DFT results

At the DFT-r2SCAN level, a neutral Ag-site vacancy (site 1 of 6) in monoclinic Pt$_5$Ag$_6$ in Cm, No. 8 (supercell of 33 atoms) shows a density of states within about 0.4 eV of the Fermi level of 0.521 states/eV per atom.
According to DFT-HSE06, rhombohedral BaIr$_2$PdGa$_4$ in R$\bar{3}$m, No. 166 (remark: doubtful) has a density of states within about 0.4 eV of the Fermi level of 0.293 states/eV per atom.
At the r2SCAN+SOC level, Mg-site Pb in tetragonal Mg$_2$Sc$_2$Au$_3$Zn in P$\bar{4}$m2, No. 115 (1 out of 8) shows a density of states within about 0.4 eV of the Fermi level of 0.436 states/eV per atom.
At the r2SCAN+SOC level, Ir-site Ag (14-fold site) in tetragonal Sc$_2$Ir$_5$P$_2$ in P4/mmm, No. 123 (1 out of 20) shows a density of states within about 0.4 eV of the Fermi level of 0.309 states/eV per atom.
According to DFT-PBEsol, a neutral Ta-on-Al antisite (next to 5 Al, 8 Fe and 1 Ta) in tetragonal TaFe$_4$Al$_3$ in P4/mmm, No. 123 (supercell of 32 atoms) has a density of states within about 0.4 eV of the Fermi level of 0.710 states/eV per atom, a spin polarisation near the Fermi level of -38.69 %, a net spin moment of the cell of 4.046 μB and a largest spin moment on one atom of 0.735 μB.
According to DFT-PBEsol, cubic Ba$_2$InReO$_6$ in Fm$\bar{3}$m, No. 225 has a density of states within about 0.4 eV of the Fermi level of 0.340 states/eV per atom, a spin polarisation near the Fermi level of 85.72 % and a largest spin moment on one atom of 1.015 μB.
At the HSE06+D3(BJ) level, As substituting for Se (site 5 of 8) in Pt5Se8Te2 in P3m1 (1 in 24) shows a density of states within about 0.4 eV of the Fermi level of 0.201 states/eV per atom.
At the r2SCAN+SOC level, P-site Se in monoclinic Ba$_2$ScP$_2$ in C2/c, No. 15 (1 out of 12) shows a density of states within about 0.4 eV of the Fermi level of 0.620 states/eV per atom.
According to HSE03, a neutral Mo-site vacancy (site 1 of 2) in trigonal HfNbMo$_2$N$_4$ in P3m1, No. 156 (supercell of 32 atoms) has a density of states within about 0.4 eV of the Fermi level of 0.338 states/eV per atom.
According to OFR2, a neutral Zr-on-Mg antisite in orthorhombic MgZr$_3$N in Cmcm, No. 63 (supercell of 30 atoms) has a density of states within about 0.4 eV of the Fermi level of 0.675 states/eV per atom.
At the DFT-r2SCAN level, a neutral Nb-site vacancy (7-fold site) in hexagonal Nb$_5$Si$_4$ in P6$_3$/mcm, No. 193 (supercell of 36 atoms) shows a density of states within about 0.4 eV of the Fermi level of 0.478 states/eV per atom.
According to DFT-r2SCAN, Al substituting for Si (next to 5 Ni and 4 Pt) in PtNi3Si2 in P4mm (1 in 8) has a density of states within about 0.4 eV of the Fermi level of 0.206 states/eV per atom.
According to DFT-PBEsol, a neutral Ga-site vacancy (site 3 of 3) in monoclinic Ga$_5$N$_2$As$_3$ in C2, No. 5 (supercell of 30 atoms) has a density of states within about 0.4 eV of the Fermi level of 0.222 states/eV per atom.
According to r2SCAN+SOC, Mo-site Nb in tetragonal WMoSn in I4/mmm, No. 139 (1 out of 10) has a density of states within about 0.4 eV of the Fermi level of 0.369 states/eV per atom.
At the DFT-PBEsol level, a neutral Co-site vacancy (next to 2 Co and 10 Pt) in orthorhombic Co$_3$Pt$_5$ in Cmmm, No. 65 (supercell of 32 atoms) shows a density of states within about 0.4 eV of the Fermi level of 1.197 states/eV per atom, a spin polarisation near the Fermi level of -39.77 %, a net spin moment of the cell of 27.25 μB and a largest spin moment on one atom of 1.954 μB.
At the DFT-PBEsol level, a neutral Ag-site vacancy in hexagonal Au$_3$Ag in P6$_3$/mmc, No. 194 (supercell of 24 atoms) (remark: doubtful) shows a density of states within about 0.4 eV of the Fermi level of 0.250 states/eV per atom.
According to DFT-PBEsol, a neutral Si-on-C antisite (site 3 of 3) in SiC in Imm2 (30-atom cell) has a density of states within about 0.4 eV of the Fermi level of 0.154 states/eV per atom.
At the DFT-PBEsol level, CoPtNi2Al4 in I4/mmm shows a density of states within about 0.4 eV of the Fermi level of 0.499 states/eV per atom, a spin polarisation near the Fermi level of -11.50 % and a largest spin moment on one atom of 0.683 μB.
At the DFT-r2SCAN level, neutral H in an interstitial position in hexagonal Zr$_4$AuSnC$_2$ in P$\bar{6}$m2, No. 187 (supercell of 32 atoms) shows a density of states within about 0.4 eV of the Fermi level of 0.486 states/eV per atom.
At the HLE17 level, a neutral Se-on-S antisite in Hf3TaS2Se6 in P2/m (36-atom cell) shows a density of states within about 0.4 eV of the Fermi level of 0.341 states/eV per atom.
At the DFT-PBEsol level, ScHf5N5 in P-1 shows a density of states within about 0.4 eV of the Fermi level of 0.317 states/eV per atom.
At the HISS level, NpAu2Si2 in I4/mmm shows a density of states within about 0.4 eV of the Fermi level of 0.481 states/eV per atom, a spin polarisation near the Fermi level of 64.80 % and a largest spin moment on one atom of 3.593 μB.
According to rVV10, a neutral Te-on-Bi antisite (site 1 of 2) in trigonal InBi$_4$Te$_7$ in P$\bar{3}$m1, No. 164 (supercell of 36 atoms) (remark: doubtful: the average over energy may be far from the value at the Fermi level itself, and can even change the other way) has a density of states within about 0.4 eV of the Fermi level of 0.267 states/eV per atom.
At the DFT (LDA) level, rhombohedral ordered RbAu$_3$Sn$_{0.5}$Si$_{0.5}$ in R3m, No. 160 shows a density of states within about 0.4 eV of the Fermi level of 0.205 states/eV per atom.
According to HSE12s+SOC, monoclinic Mg$_2$Pd$_3$AuZn$_{10}$ in Cm, No. 8 has a density of states within about 0.4 eV of the Fermi level of 0.249 states/eV per atom.
According to DFT-PBEsol, tetragonal Ti$_4$SiBi$_2$ in I4/mcm, No. 140 has a density of states within about 0.4 eV of the Fermi level of 1.009 states/eV per atom, a shear modulus (Hill average) of 56.91 GPa, a Young's modulus (Hill average) of 142.1 GPa, an elastic constant C11 of 164.6 GPa, an elastic constant C12 of 48.45 GPa and an elastic constant C13 of 55.90 GPa.
According to DFT-PBEsol, a neutral Bi self-interstitial in tetragonal ScZrBi in I4/mmm, No. 139 (supercell of 30 atoms) has a density of states within about 0.4 eV of the Fermi level of 0.774 states/eV per atom.
At the DFT-PBEsol level, La2PdAs2 in P63/mmc shows a density of states within about 0.4 eV of the Fermi level of 0.266 states/eV per atom.
At the MS0 level, a neutral Si-on-Pd antisite (site 3 of 3) in monoclinic Pd$_3$NiSi$_4$ in Pm, No. 6 (supercell of 32 atoms) shows a density of states within about 0.4 eV of the Fermi level of 0.287 states/eV per atom.
According to BLYP, L12 FePd$_3$ in Pm$\bar{3}$m, No. 221 has a density of states within about 0.4 eV of the Fermi level of 1.062 states/eV per atom, a spin polarisation near the Fermi level of -56.67 % and a largest spin moment on one atom of 3.147 μB. When FePd3 (Pm-3m) is measured, the ordered moment is 2.73 μB (AuCu3 type, for Fe, literature value, atomic order possibly incomplete).
At the mTASK level, Cu-site Zn in trigonal BaMgCu$_2$Si$_2$ in P$\bar{3}$m1, No. 164 (25% Zn-doped) shows a density of states within about 0.4 eV of the Fermi level of 0.316 states/eV per atom.
According to AM05, Ti4ZnAl11 in P4mm has a density of states within about 0.4 eV of the Fermi level of 0.372 states/eV per atom.